DFT results

## PtVB5P6O26 (P2)
DFT-HSE06 results
calculated least direct gap: 2.25 eV